Computed values

| Formula | Symmetry | Functional | Formation energy [eV/atom] |
|---|---|---|---|
| RbAuS | #63 | rev-vdW-DF2 | -0.8 |